Computed values

[DFT (LDA)] CoNbHfSi2 (C2/m, No. 12), Ge(Si) center (next to 3 Co, 4 Hf, 1 Nb and 1 Si), 1 out of 12 (remark: doubtful: it includes the strain energy of another functional's geometry): substitution energy E_sub = 0.71 eV
[DFT-PBEsol] CoRuZrSc (F-43m, No. 216): N(E) within ~0.2 eV of E_F = 0.497 states/eV per atom, Fermi-surface average of v_F = 3.507 10⁵ m/s, polycrystalline shear modulus in the Voigt-Reuss-Hill approximation = 68.90 GPa, Young's modulus (Voigt–Reuss–Hill average) = 181.4 GPa, single-crystal elastic constant C11 = 271.8 GPa, single-crystal elastic constant C12 = 111.5 GPa
[SOGGA] Nb6ON5 (I4/mmm): mean atomic volume = 12.4 Å3/atom
[hybrid DFT (HSE06)] Cd3Hg2S3Se2 (C2), (100) surface, 9.4 Å film: E_surf = 0.51 J/m^2
[DFT (r2SCAN)] CsCl-type CuPd, Mg(Pd) center, 6.25% Mg doping: unit cell dimension a = 2.983 Å, average distance from the dopant site to its 8 nearest neighbors = 2.619 Å, change in cell volume per atom = 0.309 %
[PET-OMat-S (machine-learned potential)] NiPd3Si2Ge2 (Pm, No. 6): v_t (polycrystal) = 2.481 km/s, θ_D from elastic constants = 335.3 K
[hybrid DFT (HSE06)] Sc3InGa2N6 (Pm): calculated largest spacing between adjacent energy levels near the Fermi level = 1.887 eV, calculated energy of the lowest unoccupied state relative to the highest occupied state = 1.887 eV
[OFR2] NbTi3O8 (Pmm2), neutral Ti vacancy (site 2 of 3), 24-atom cell (remark: doubtful: a missing or small moment may come from starting with too little spin, or none): N(E) within ~0.4 eV of E_F = 0.679 states/eV per atom
[hybrid DFT (HSE06)] Zr2Mg, film with its surfaces parallel to the (10-11) planes, roughly 14 Å in thickness, outermost Mg sites occupied by In: electron work function = 3.87 eV
[r2SCAN+rVV10] S (P3221, No. 154), Pb(S) center, 1 out of 54: substitution energy E_sub = -0.40 eV
[r2SCAN+SOC] AgIrCa2C (P4/mmm, No. 123), neutral V(C) center, supercell size: 30 atoms, reference: pure elements (remark: doubtful: it includes the strain energy of another functional's geometry): defect formation enthalpy ΔH_f = 1.22 eV
[HLE17] MoWTa2O11 (R3m, No. 160) (remark: doubtful): reciprocal of the direction-averaged inverse hole effective mass = 2.679 m_e